AlWO4 (#12), (001)-plane biaxial strain: +1% | HSE06 hybrid DFT | calculated electronic band gap: 2.3 eV
NiRuTa2 (#123) | PET-OMat-S (machine-learned potential) | mean atomic volume: 15 A^3/atom